Calculated properties

| compound | space group | case | method | result |
|---|---|---|---|---|
| WCr3O12 | Pm | +3.6% biaxial strain in the (001) plane | rev-vdW-DF2 | longest distance from Cr to its first shell of neighbours 1.589 Å; strain normal to the (001) plane -4.507 % |
| CrSb2 | Pnn2 | -1.2% axial strain in the [010] direction | GGA-PBEsol | longest distance from Cr to its first shell of neighbours 2.673 Å; mean transverse strain 0.281 % |
| WCr3O8 | Cmmm | - | GGA-PBEsol | longest distance from Cr to its first shell of neighbours 1.975 Å |
| CrNbS4 | Cmmm | +1% axial strain in the [001] direction | GGA-PBEsol | longest distance from Cr to its first shell of neighbours 2.352 Å; mean transverse strain -0.247 % |
| CuCo2CrO4 | C2/m | +1% biaxial strain in the (001) plane | GGA-PBEsol | longest distance from Cr to its first shell of neighbours 1.893 Å; strain normal to the (001) plane -0.997 % |
| Na2InCrO4 | C2/m | (001)-plane biaxial strain: +1.5% | GGA-PBE | longest distance from Cr to its first shell of neighbours 2.088 Å; strain normal to the (001) plane -0.789 % |
| KLaCrO3 | C2 | (001)-plane biaxial strain: +1.6% | GGA-PBEsol | longest distance from Cr to its first shell of neighbours 1.997 Å; strain normal to the (001) plane -0.657 % |
| Cr2OSI2 | Pmm2 | at p = 1 GPa | r2SCAN+rVV10 | longest distance from Cr to its first shell of neighbours 2.319 Å; change in volume -3.044 % |
| KFeCr2O8 | C2/m | (001)-plane biaxial strain: -1% | GGA-PBE | longest distance from Cr to its first shell of neighbours 1.680 Å; strain normal to the (001) plane 0.861 % |
| Mo7CrN8 | Cm | -1% biaxial strain in the (001) plane | GGA-PBE | longest distance from Cr to its first shell of neighbours 2.198 Å; strain normal to the (001) plane 0.639 % |
| Cr2F5 | C2/c | -0.75% axial strain in the [010] direction | GGA-PBE | longest distance from Cr to its first shell of neighbours 1.988 Å; mean transverse strain 0.011 % |
| CrTaS4 | Cmmm | - | GGA-PBEsol | longest distance from Cr to its first shell of neighbours 2.372 Å |